Relaxed structures from a DFT study of Ti on In's site next to a vacancy of In in In2O3 (Ia-3)

They can include metastable forms and reference structures, such as a clean host or a free molecule. Learned potentials proposed many of the starting structures, and made any amorphous part.

A periodic cell (In62O96Ti), relaxed in HSE06:
159
Lattice="0 -10.157 -10.157 0 -10.157 10.157 -10.157 0 10.157" pbc="T T T"
In -2.202 -10.162 -7.619
In -0.016 -7.623 -7.272
O -1.016 -11.576 -6.439
O -1.44 -8.82 -6.06
In -2.534 -12.363 -5.078
In -0.007 -5.098 -5.064
O -1.417 -13.902 -4.114
O -3.672 -8.818 -4.106
O -4.148 -11.592 -3.758
O -0.995 -6.486 -3.712
O -1.382 -11.143 -3.623
In -2.179 -15.216 -2.558
In -2.909 -10.16 -2.536
In -2.201 -5.09 -2.527
In -5.083 -12.705 -2.196
O -3.718 -14.262 -1.422
O -0.947 -13.784 -1.362
O -6.421 -11.122 -1.409
O -1.379 -9.228 -1.403
O -0.992 -3.648 -1.356
O -4.151 -8.714 -1.328
O -1.406 -16.565 -0.98
O -3.68 -11.497 -0.968
O -1.428 -6.428 -0.968
In -5.068 -15.234 0.008
In -0.008 -15.23 -0.028
In -2.527 -13.022 -0.021
In -7.618 -12.357 0.004
In -10.134 -10.158 -0.001
In -5.091 -10.15 0.018
In -2.534 -7.962 0.005
In -0.014 -5.081 -0.009
In -2.548 -2.861 -0.017
O -1.42 -1.332 0.946
O -3.636 -16.57 0.984
O -1.397 -11.49 0.952
O -6.508 -8.79 1.049
O -3.674 -6.41 0.984
O -0.958 -18.889 1.336
O -4.079 -13.808 1.34
O -4.141 -3.622 1.332
O -1.3 -14.253 1.409
O -6.053 -11.573 1.358
O -8.81 -11.134 1.42
O -3.76 -9.176 1.439
O -1.001 -8.744 1.374
O -6.42 -6.025 1.415
O -1.378 -4.095 1.405
In -0.033 -12.682 2.216
In -5.09 -7.628 2.239
In -0.017 -2.538 2.198
In -2.871 -15.236 2.54
In -2.198 -10.14 2.541
In -2.887 -5.078 2.542
In -7.283 -10.178 2.582
In -5.1 -2.544 2.843
In -5.068 -12.702 2.884
In -0.01 -7.612 2.879
O -3.722 -11.136 3.648
O -8.834 -9.182 3.608
O -3.776 -0.989 3.62
O -4.103 -16.665 3.742
O -1.341 -16.204 3.654
O -6.425 -14.263 3.665
O -9.205 -13.855 3.699
O -0.967 -11.565 3.738
O -4.121 -6.517 3.744
O -1.363 -6.055 3.663
O -6.418 -4.132 3.667
O -6.078 -8.756 3.903
O -3.646 -13.903 4.099
O -6.472 -11.513 4.124
O -1.414 -8.816 4.13
O -8.74 -6.398 4.093
O -3.674 -3.745 4.095
In -2.529 -17.44 5.095
In -5.077 -15.239 5.075
In -7.648 -13.04 5.069
In -2.496 -12.372 5.058
In -10.144 -10.154 5.139
In -5.051 -10.227 5.131
In -7.725 -7.964 5.087
In -2.533 -7.283 5.09
In -5.072 -5.113 5.09
In -0.005 -5.082 5.073
In -7.613 -2.897 5.054
O -8.9 -11.64 5.894
O -1.399 -13.893 6.044
O -6.495 -16.591 6.052
O -3.656 -8.821 6.054
O -6.479 -6.58 6.095
O -9.261 -8.6 6.291
O -6.047 -13.82 6.439
O -3.991 -11.629 6.395
O -0.966 -6.511 6.426
O -6.051 -3.714 6.419
O -6.417 -19.354 6.48
O -3.745 -16.201 6.506
O -8.808 -14.322 6.493
O -1.294 -11.123 6.504
O -3.731 -6.055 6.507
O -8.793 -4.117 6.47
O -6.1 -9.638 7.033
In -5.084 -17.764 7.271
In -10.078 -12.663 7.274
In -5.033 -7.639 7.341
In -7.277 -15.215 7.599
In -2.84 -10.153 7.616
In -7.267 -5.105 7.626
In -5.076 -12.631 7.9
In -10.136 -17.772 7.957
In -10.109 -7.685 7.962
O -6.123 -10.605 8.126
O -3.778 -14.238 8.731
O -1.294 -9.187 8.731
O -8.809 -6.01 8.73
O -6.055 -16.557 8.815
O -8.796 -16.189 8.753
O -3.99 -8.68 8.838
O -6.034 -6.499 8.838
O -9.172 -1.419 8.798
O -8.983 -11.876 9.057
O -8.698 -18.956 9.192
O -6.587 -13.616 9.209
O -3.694 -11.482 9.183
O -6.483 -3.731 9.185
O -8.9 -8.695 9.382
In -10.108 -10.157 10.144
In -5.102 -10.077 10.066
In -7.614 -17.412 10.175
In -5.072 -15.202 10.162
Ti -7.765 -12.476 10.219
In -2.494 -7.947 10.181
In -7.649 -7.267 10.165
O -8.622 -13.869 11.073
O -6.483 -8.814 11.121
O -8.752 -3.724 11.109
O -6.232 -11.626 11.189
O -9.195 -16.614 11.502
O -9.207 -6.455 11.528
O -8.797 -11.224 11.591
O -3.744 -9.197 11.568
O -6.42 -6.054 11.583
In -5.065 -7.619 12.353
In -7.297 -10.147 12.636
In -7.957 -15.256 12.718
In -7.971 -5.077 12.692
O -9.187 -13.823 13.848
O -8.816 -9.197 13.788
O -6.058 -8.753 13.872
O -6.51 -11.524 14.138
O -8.741 -6.441 14.271
In -5.081 -10.161 15.207
In -10.138 -10.15 15.237
In -7.613 -7.967 15.22
O -8.695 -11.508 16.183
O -9.165 -8.74 16.58
In -10.137 -12.705 17.424
In -7.948 -10.159 17.77

A periodic cell (In62O96Ti, charge +1, net moment 1 μB), relaxed in HSE06:
159
Lattice="0 -10.157 -10.157 0 -10.157 10.157 -10.157 0 10.157" pbc="T T T"
In -2.175 -10.16 -7.594
In -0.017 -7.608 -7.283
O -0.998 -11.573 -6.446
O -1.407 -8.812 -6.042
In -2.542 -12.351 -5.092
O -1.42 -13.881 -4.122
O -3.666 -8.823 -4.1
O -4.152 -11.598 -3.754
O -1.397 -11.103 -3.666
O -0.969 -6.515 -3.723
In -2.163 -15.195 -2.555
In -2.905 -10.179 -2.531
In -2.169 -5.132 -2.536
In -5.09 -12.71 -2.2
O -3.723 -14.259 -1.425
O -0.943 -13.795 -1.371
O -6.426 -11.122 -1.406
O -0.976 -3.695 -1.351
O -1.28 -9.362 -1.331
O -4.079 -8.725 -1.329
O -1.407 -16.565 -0.979
O -3.686 -11.5 -0.969
O -1.389 -6.513 -0.98
In -5.071 -15.208 0.02
In -0.007 -15.222 -0.014
In -2.511 -13.006 -0.026
In -7.629 -12.356 0.001
In -5.085 -10.156 0.017
In -2.516 -7.989 0.039
In -0.009 -5.107 -0.001
In -2.546 -2.886 -0.009
O -1.36 -11.441 0.888
O -1.451 -1.339 0.929
O -3.647 -16.563 0.979
O -6.497 -8.793 1.04
O -3.66 -6.417 0.982
O -0.956 -18.898 1.339
O -4.092 -13.794 1.332
O -0.929 -8.814 1.329
O -4.141 -3.63 1.325
O -1.343 -14.233 1.406
O -6.066 -11.57 1.354
O -8.828 -11.138 1.423
O -3.743 -9.178 1.445
O -6.427 -6.024 1.416
O -1.372 -4.113 1.401
In -0.015 -12.665 2.174
In -5.09 -7.617 2.224
In -0.022 -2.547 2.191
In -2.87 -15.222 2.534
In -2.16 -10.17 2.501
In -2.89 -5.078 2.541
In -7.297 -10.175 2.566
In -5.085 -12.718 2.869
In -0.013 -7.635 2.876
In -5.102 -2.53 2.852
O -3.701 -11.157 3.611
O -8.824 -9.161 3.621
O -3.769 -0.975 3.628
O -4.095 -16.66 3.742
O -1.344 -16.2 3.653
O -6.435 -14.26 3.654
O -9.213 -13.852 3.701
O -0.959 -11.572 3.72
O -4.13 -6.516 3.748
O -1.364 -6.068 3.653
O -6.427 -4.119 3.657
O -6.078 -8.748 3.891
O -3.654 -13.902 4.098
O -6.473 -11.502 4.117
O -1.449 -8.829 4.124
O -8.742 -6.37 4.083
O -3.675 -3.74 4.086
In -2.495 -12.381 5.042
In -5.007 -10.226 5.014
In -2.529 -17.445 5.089
In -5.081 -15.256 5.058
In -0.012 -15.234 5.079
In -7.656 -13.042 5.067
In -10.117 -10.142 5.139
In -7.724 -7.913 5.052
In -2.543 -7.281 5.078
In -5.082 -5.093 5.071
In -0.008 -5.078 5.079
In -7.625 -2.892 5.064
O -8.879 -11.623 5.907
O -6.491 -16.594 6.054
O -1.411 -13.898 6.055
O -3.766 -8.813 6.078
O -6.465 -6.591 6.114
O -6.037 -13.84 6.388
O -4.044 -11.601 6.382
O -9.159 -8.634 6.365
O -0.981 -6.513 6.422
O -6.063 -3.725 6.418
O -6.419 -19.349 6.495
O -3.733 -16.208 6.502
O -8.814 -14.298 6.507
O -1.333 -11.132 6.497
O -3.713 -6.028 6.494
O -8.806 -4.135 6.502
O -6.196 -9.716 7.162
In -5.07 -17.77 7.278
In -10.126 -12.615 7.266
In -4.974 -7.526 7.379
In -7.282 -15.227 7.595
In -2.861 -10.156 7.615
In -7.282 -5.109 7.634
In -4.989 -12.782 7.856
In -10.142 -17.767 7.961
In -10.102 -7.706 7.958
O -6.202 -10.594 8.119
O -3.72 -14.29 8.738
O -1.328 -9.186 8.729
O -8.793 -6.119 8.743
O -6.046 -16.59 8.816
O -8.797 -16.197 8.751
O -9.19 -1.424 8.805
O -4.033 -8.708 8.851
O -6.038 -6.488 8.858
O -9.358 -11.537 9.01
O -6.508 -13.678 9.115
O -8.716 -18.965 9.197
O -3.765 -11.505 9.153
O -6.504 -3.736 9.18
O -8.987 -8.805 9.596
Ti -10.1 -10.141 10.05
In -7.623 -17.419 10.173
In -5.085 -15.214 10.166
In -7.753 -12.332 10.164
In -5.001 -10.085 10.211
In -2.487 -7.93 10.187
In -7.636 -7.268 10.207
In -10.149 -0.004 10.152
O -8.748 -13.877 11.137
O -6.464 -8.794 11.105
O -8.757 -3.738 11.102
O -6.118 -11.54 11.335
O -9.198 -16.636 11.498
O -8.894 -11.017 11.539
O -9.205 -6.474 11.529
O -3.704 -9.157 11.616
O -6.425 -6.04 11.595
In -5.071 -7.59 12.37
In -7.979 -15.215 12.69
In -7.311 -10.119 12.657
In -7.984 -5.076 12.704
O -8.825 -9.186 13.824
O -9.2 -13.79 13.882
O -6.067 -8.739 13.873
O -6.527 -11.509 14.175
O -8.752 -6.438 14.274
In -10.15 -10.157 15.242
In -5.092 -10.159 15.217
In -7.624 -7.961 15.239
O -8.722 -11.515 16.203
O -9.182 -8.746 16.59
In -10.146 -12.712 17.433
In -7.957 -10.16 17.776

A periodic cell (In62O96Ti, charge -1, net moment 1 μB), relaxed in HSE06:
159
Lattice="0 -10.157 -10.157 0 -10.157 10.157 -10.157 0 10.157" pbc="T T T"
In -2.194 -10.164 -7.614
In -0.013 -7.611 -7.278
O -1.014 -11.577 -6.445
O -1.43 -8.814 -6.056
In -2.555 -12.358 -5.094
In -0.008 -5.083 -5.076
O -1.435 -13.89 -4.121
O -3.669 -8.821 -4.099
O -4.165 -11.597 -3.754
O -1.42 -11.109 -3.666
O -0.991 -6.5 -3.718
In -2.186 -15.219 -2.555
In -2.919 -10.178 -2.529
In -2.192 -5.107 -2.537
In -5.095 -12.715 -2.198
O -3.73 -14.26 -1.423
O -0.961 -13.803 -1.375
O -6.423 -11.125 -1.403
O -0.967 -3.696 -1.353
O -1.306 -9.353 -1.329
O -4.092 -8.725 -1.326
O -1.398 -16.563 -0.975
O -3.691 -11.502 -0.968
O -1.403 -6.503 -0.978
In -5.07 -15.226 0.011
In -0.001 -15.211 -0.018
In -2.517 -13.008 -0.022
In -7.621 -12.361 0.01
In -10.132 -10.161 0.003
In -5.089 -10.154 0.024
In -2.529 -7.983 0.043
In -0.009 -5.107 -0.002
In -2.537 -2.88 -0.015
O -1.381 -11.437 0.9
O -1.419 -1.343 0.944
O -3.638 -16.563 0.98
O -3.666 -6.415 0.984
O -6.5 -8.794 1.051
O -0.951 -18.897 1.341
O -4.098 -13.795 1.334
O -0.942 -8.813 1.328
O -4.133 -3.629 1.326
O -1.341 -14.231 1.407
O -6.059 -11.571 1.361
O -8.811 -11.14 1.433
O -3.749 -9.176 1.449
O -6.424 -6.019 1.415
O -1.368 -4.116 1.402
In -0.009 -12.658 2.164
In -5.099 -7.621 2.244
In -0.019 -2.545 2.197
In -2.873 -15.222 2.534
In -2.18 -10.167 2.521
In -2.892 -5.078 2.542
In -7.284 -10.175 2.589
In -5.111 -2.528 2.836
In -5.073 -12.7 2.886
In -0.009 -7.638 2.87
O -3.72 -11.138 3.647
O -8.835 -9.173 3.627
O -3.776 -0.978 3.627
O -4.102 -16.658 3.74
O -1.344 -16.2 3.651
O -6.431 -14.257 3.656
O -9.21 -13.855 3.703
O -0.954 -11.572 3.716
O -4.123 -6.518 3.749
O -1.361 -6.067 3.654
O -6.423 -4.124 3.66
O -6.082 -8.756 3.913
O -3.646 -13.902 4.097
O -6.479 -11.51 4.131
O -1.418 -8.825 4.11
O -8.74 -6.384 4.089
O -3.682 -3.744 4.087
In -2.488 -12.374 5.044
In -2.536 -17.441 5.085
In -5.081 -15.238 5.067
In -7.657 -13.039 5.078
In -5.057 -10.233 5.14
In -10.145 -10.147 5.132
In -7.733 -7.947 5.086
In -2.535 -7.289 5.085
In -5.078 -5.112 5.084
In -0.01 -5.079 5.081
In -7.616 -2.898 5.062
O -8.916 -11.636 5.893
O -1.402 -13.895 6.05
O -6.495 -16.583 6.053
O -3.667 -8.827 6.057
O -6.481 -6.592 6.109
O -9.233 -8.623 6.349
O -6.038 -13.813 6.397
O -3.985 -11.629 6.393
O -0.972 -6.511 6.424
O -6.059 -3.728 6.42
O -6.415 -19.346 6.493
O -3.743 -16.206 6.5
O -8.821 -14.3 6.512
O -1.291 -11.13 6.495
O -3.736 -6.062 6.508
O -8.8 -4.139 6.501
O -6.116 -9.673 7.089
In -5.075 -17.765 7.278
In -10.149 -12.62 7.264
In -5.03 -7.649 7.351
In -7.271 -15.207 7.602
In -2.827 -10.157 7.615
In -7.272 -5.129 7.629
In -5.041 -12.666 7.885
In -10.13 -17.764 7.962
In -10.129 -7.7 7.961
O -6.133 -10.648 8.186
O -3.739 -14.262 8.728
O -1.286 -9.187 8.73
O -8.802 -6.121 8.738
O -6.043 -16.59 8.816
O -8.79 -16.193 8.751
O -3.975 -8.685 8.844
O -6.04 -6.514 8.849
O -9.178 -1.428 8.81
O -9.417 -11.533 9.009
O -6.52 -13.685 9.122
O -8.694 -18.965 9.198
O -3.666 -11.494 9.173
O -6.507 -3.747 9.181
O -9.013 -8.798 9.597
In -7.756 -12.29 10.117
Ti -10.123 -10.133 10.057
In -5.043 -10.082 10.097
In -7.614 -17.413 10.175
In -5.082 -15.198 10.155
In -2.479 -7.935 10.185
In -7.636 -7.274 10.194
O -8.744 -13.852 11.123
O -6.469 -8.79 11.094
O -8.753 -3.742 11.106
O -6.123 -11.536 11.319
O -9.197 -16.629 11.498
O -8.906 -10.997 11.525
O -9.202 -6.475 11.526
O -3.723 -9.176 11.583
O -6.421 -6.045 11.592
In -5.06 -7.608 12.354
In -7.299 -10.12 12.636
In -7.979 -15.212 12.688
In -7.974 -5.077 12.703
O -8.808 -9.187 13.815
O -9.198 -13.792 13.878
O -6.059 -8.737 13.869
O -6.53 -11.508 14.166
O -8.748 -6.437 14.27
In -10.133 -10.158 15.235
In -5.095 -10.16 15.212
In -7.616 -7.957 15.232
O -8.7 -11.514 16.203
O -9.17 -8.741 16.585
In -10.134 -12.713 17.432
In -7.95 -10.16 17.777

A periodic cell (In62O96Ti, net moment 2 μB), relaxed in HSE06:
159
Lattice="0 -10.157 -10.157 0 -10.157 10.157 -10.157 0 10.157" pbc="T T T"
In -2.17 -10.17 -7.639
In -0.004 -7.635 -7.285
O -0.956 -11.583 -6.442
O -1.421 -8.821 -6.045
In -2.519 -12.367 -5.091
O -1.41 -13.911 -4.108
O -3.649 -8.822 -4.11
O -4.079 -11.587 -3.745
O -1.331 -11.143 -3.666
O -0.972 -6.501 -3.734
In -2.187 -15.265 -2.532
In -2.863 -10.162 -2.54
In -2.187 -5.064 -2.549
In -5.079 -12.687 -2.214
O -3.731 -14.271 -1.424
O -0.962 -13.854 -1.351
O -6.374 -11.115 -1.436
O -1.326 -9.185 -1.425
O -0.967 -3.657 -1.374
O -4.074 -8.726 -1.344
O -1.409 -16.646 -0.971
O -3.635 -11.499 -0.981
O -1.41 -6.413 -0.97
In -7.675 -12.249 -0.104
In 0.001 -15.259 0.004
In -5.084 -15.219 -0.002
In -2.534 -13.044 -0.01
In -5.069 -10.141 -0.02
In -2.519 -7.953 0.004
In -5.072 -5.073 0.007
In -2.514 -2.857 -0.016
O -1.375 -1.28 0.901
O -3.656 -16.581 0.973
O -1.416 -11.504 0.955
O -6.473 -8.797 0.96
O -3.646 -6.416 0.975
O -0.939 -18.964 1.338
O -4.119 -13.8 1.334
O -6.104 -11.564 1.309
O -8.888 -10.978 1.345
O -0.956 -8.731 1.343
O -4.093 -3.647 1.339
O -1.356 -14.273 1.406
O -3.724 -9.187 1.413
O -6.421 -6.044 1.43
O -1.333 -4.076 1.409
In -0.009 -12.703 2.197
In -5.065 -7.612 2.197
In -2.887 -15.232 2.538
In -2.191 -10.16 2.538
In -7.295 -10.127 2.509
In -2.865 -5.069 2.533
In -5.098 -12.687 2.863
In -5.077 -2.547 2.881
O -3.759 -11.124 3.643
O -3.716 -0.98 3.648
O -4.116 -16.658 3.738
O -1.352 -16.215 3.654
O -6.424 -14.263 3.655
O -9.191 -13.803 3.714
O -1.002 -11.577 3.711
O -8.811 -9.19 3.67
O -6.054 -8.731 3.727
O -4.094 -6.498 3.736
O -1.334 -6.048 3.659
O -6.424 -4.104 3.662
O -3.672 -13.889 4.094
O -6.525 -11.496 4.07
O -1.414 -8.815 4.102
O -8.744 -6.435 4.12
O -3.648 -3.74 4.102
In -2.532 -17.43 5.075
In -5.079 -15.235 5.074
In -0.003 -15.228 5.084
In -7.621 -13.046 5.07
In -2.549 -12.348 5.069
In -10.151 -10.161 5.079
In -5.09 -10.158 5.069
In -7.619 -7.961 5.083
In -2.532 -7.287 5.077
In -5.074 -5.079 5.073
In -7.635 -2.878 5.086
In -5.058 -0.032 5.074
O -1.431 -13.883 6.04
O -8.729 -11.512 6.05
O -6.493 -16.601 6.062
O -3.663 -8.818 6.056
O -6.485 -6.428 6.052
O -6.059 -13.835 6.422
O -4.144 -11.586 6.416
O -9.186 -8.744 6.432
O -0.964 -6.53 6.441
O -6.038 -3.663 6.412
O -6.354 -19.336 6.506
O -3.733 -16.207 6.496
O -8.809 -14.283 6.5
O -1.403 -11.102 6.485
O -6.423 -9.188 6.5
O -3.724 -6.055 6.497
O -8.816 -4.127 6.52
In -5.055 -17.761 7.302
In -10.149 -12.713 7.274
In -0.001 -12.625 7.271
In -5.07 -7.621 7.277
In -7.277 -15.255 7.63
In -7.964 -10.158 7.621
In -2.902 -10.175 7.632
In -7.269 -5.076 7.609
In -10.137 -17.856 8.016
In -5.089 -12.705 7.963
In -10.15 -7.61 7.965
O -8.8 -16.267 8.744
O -3.732 -14.262 8.736
O -6.43 -11.123 8.747
O -8.802 -6.049 8.745
O -6.048 -16.66 8.832
O -9.192 -11.582 8.809
O -1.311 -9.338 8.835
O -4.085 -8.735 8.823
O -6.042 -6.488 8.815
O -9.473 -1.384 9.011
O -6.505 -13.896 9.185
O -3.684 -11.508 9.192
O -8.723 -8.811 9.198
O -6.52 -3.698 9.171
O -9.007 -18.954 9.579
In -10.146 -5.046 10.138
In -7.629 -17.441 10.192
In -7.624 -12.354 10.16
In -10.151 -10.157 10.158
In -5.084 -10.157 10.169
In -2.519 -7.998 10.197
In -7.619 -7.262 10.165
O -8.745 -13.892 11.113
O -8.724 -3.655 11.098
O -6.5 -8.802 11.16
O -9.195 -16.63 11.53
O -6.054 -11.576 11.506
O -9.19 -6.459 11.502
O -8.814 -11.13 11.582
O -3.741 -9.189 11.594
O -6.425 -6.033 11.573
In -10.143 -2.495 12.306
In -5.08 -7.609 12.36
In -7.968 -15.235 12.707
In -7.281 -10.17 12.714
In -7.969 -5.048 12.681
In -10.145 -7.615 13.043
O -8.806 -9.179 13.817
O -9.197 -13.844 13.87
O -6.05 -8.737 13.93
O -6.485 -11.503 14.265
O -8.716 -6.415 14.261
In -10.146 -5.094 15.235
In -10.146 -10.159 15.263
In -7.638 -7.977 15.273
O -8.902 -11.623 16.067
O -9.244 -8.616 16.523
Ti -10.1 -10.164 20.227

A periodic cell (In62O96Ti, charge -1, net moment 1 μB), relaxed in HSE06:
159
Lattice="0 -10.157 -10.157 0 -10.157 10.157 -10.157 0 10.157" pbc="T T T"
In -2.232 -10.241 -7.631
O -0.97 -11.584 -6.347
O -1.448 -8.807 -6.116
In -2.541 -12.356 -5.061
In -0.007 -10.161 -5.084
O -1.417 -13.893 -4.094
O -3.683 -8.815 -4.111
O -4.106 -11.579 -3.724
O -0.971 -6.503 -3.749
O -1.344 -11.114 -3.631
In -2.181 -15.234 -2.53
In -2.888 -10.153 -2.532
In -2.193 -5.063 -2.545
In -5.097 -12.663 -2.182
In -0.002 -7.614 -2.2
O -6.411 -10.972 -1.522
O -3.736 -14.248 -1.424
O -1.344 -9.18 -1.414
O -0.955 -13.794 -1.334
O -4.1 -8.721 -1.347
O -0.956 -3.629 -1.348
O -1.42 -16.519 -0.958
O -3.666 -11.489 -0.967
O -1.425 -6.419 -0.991
In -5.095 -15.2 0.004
In -2.536 -13.038 -0.008
In -7.685 -12.29 0.047
In -5.079 -10.13 -0.003
In -2.534 -7.954 0.003
In -5.073 -5.079 -0.002
In -0.005 -5.084 -0.005
In -2.537 -2.873 0.016
O -3.678 -16.573 0.948
O -1.42 -11.501 0.968
O -6.501 -8.807 0.992
O -3.663 -6.432 0.971
O -1.579 -1.461 1.15
O -4.094 -13.814 1.347
O -5.987 -11.562 1.304
O -0.969 -8.74 1.344
O -1.128 -18.709 1.417
O -1.336 -14.267 1.425
O -3.727 -9.176 1.424
O -6.421 -6.051 1.414
O -1.346 -4.183 1.407
O -4.132 -3.682 1.352
O -8.712 -11.286 1.595
In 0.001 -12.701 2.189
In -5.08 -7.619 2.206
In -0.025 -2.505 2.171
In -2.883 -15.24 2.527
In -2.191 -10.156 2.542
In -2.88 -5.088 2.54
In -7.285 -10.175 2.55
In -5.076 -12.689 2.874
In -10.113 -7.571 2.948
In -5.075 -2.55 2.883
O -6.426 -14.273 3.649
O -4.104 -16.656 3.723
O -1.336 -16.186 3.67
O -9.206 -13.834 3.732
O -0.963 -11.586 3.731
O -3.724 -11.128 3.657
O -8.822 -9.152 3.68
O -6.057 -8.744 3.739
O -4.111 -6.502 3.744
O -1.349 -6.067 3.669
O -6.42 -4.107 3.671
O -3.768 -0.981 3.687
O -3.658 -13.896 4.104
O -6.474 -11.514 4.121
O -1.415 -8.824 4.115
O -8.714 -6.387 4.129
O -3.651 -3.742 4.117
In -2.552 -17.43 5.073
In -5.084 -15.244 5.073
In 0.001 -15.205 5.089
In -7.629 -13.051 5.058
In -2.535 -12.355 5.078
In -5.074 -10.16 5.081
In -7.611 -7.959 5.09
In -2.529 -7.281 5.096
In -5.073 -5.073 5.088
In -7.619 -2.853 5.092
In -5.112 -0.021 5.098
O -8.733 -11.507 6.045
O -3.678 -8.809 6.041
O -6.5 -16.624 6.05
O -1.414 -13.886 6.054
O -6.505 -6.41 6.057
O -6.052 -13.835 6.418
O -4.1 -11.579 6.418
O -9.202 -8.741 6.419
O -0.949 -6.505 6.424
O -6.046 -3.646 6.43
O -6.494 -19.446 6.535
O -3.738 -16.21 6.494
O -8.809 -14.274 6.509
O -1.33 -11.145 6.492
O -6.437 -9.185 6.497
O -3.729 -6.048 6.509
O -8.812 -4.077 6.494
In -5.107 -17.804 7.27
In -10.155 -12.694 7.272
In -5.097 -7.605 7.264
In -7.278 -15.257 7.617
In -7.967 -10.162 7.614
In -2.861 -10.149 7.62
In -7.278 -5.035 7.634
In -10.146 -17.848 7.951
In -5.076 -12.7 7.953
O -1.45 -9.009 8.622
O -8.884 -1.434 8.6
O -8.818 -16.266 8.745
O -3.728 -14.259 8.739
O -6.433 -11.142 8.727
O -8.814 -6.049 8.718
O -6.03 -16.645 8.805
O -9.188 -11.573 8.812
O -4.205 -8.745 8.803
O -6.058 -6.454 8.81
O -8.357 -19.013 8.858
O -6.507 -13.901 9.178
O -3.67 -11.497 9.167
O -8.731 -8.811 9.182
O -6.5 -3.652 9.202
In -2.602 -7.934 10.039
In -7.589 -17.465 10.131
In -7.618 -12.36 10.147
In -10.152 -15.253 10.158
In -10.155 -10.155 10.156
In -5.081 -10.173 10.154
In -7.615 -7.267 10.154
O -8.732 -13.911 11.123
O -6.498 -8.816 11.129
O -8.748 -3.784 11.095
O -9.167 -16.706 11.494
O -6.048 -11.585 11.493
O -9.184 -6.531 11.494
O -8.81 -11.14 11.567
O -3.721 -9.17 11.568
O -6.426 -6.045 11.576
In -5.078 -7.621 12.346
In -7.943 -15.23 12.691
In -7.271 -10.159 12.689
In -7.985 -5.075 12.683
In -10.155 -7.622 13.045
O -8.815 -9.196 13.792
O -9.176 -13.802 13.888
O -6.051 -8.739 13.905
O -6.505 -11.509 14.239
O -8.733 -6.44 14.272
In -10.139 -10.173 15.236
In -10.156 -5.088 15.235
In -7.641 -8.006 15.253
O -8.66 -11.412 16.217
O -9.162 -8.819 16.59
In -10.127 -12.652 17.456
Ti -7.938 -10.179 17.873
